Calculated properties

Formula, Symmetry, System, Functional, Average nearest-neighbour interatomic distance [Å], Distance between the outermost atomic planes [Å], Lattice parameter a [Å]
TaAsCl, R3m, "ultrathin sheet, 1-layer", PBE+D3(BJ), 2.594, 3.839, 3.104